formula & symmetry & system & theory & net spin on all the Fe atoms [electrons] & net spin on all the Ga atoms [electrons] & net spin on all the Li atoms [electrons] & net spin on all the N atoms [electrons] \\
\hline
wurtzite gallium(III) nitride & P63mc, hexagonal & complex of a Fe substitutional on Ga and Li in an interstitial position, charge 0, spin 2, about Cs symmetry & HSE & 3.63 & 0.07 & 0.00 & 0.30 \\